First-principles data

## TiGe3O8 (space group C222)
r2SCAN results
mean atomic volume: 10.7 Å³/atom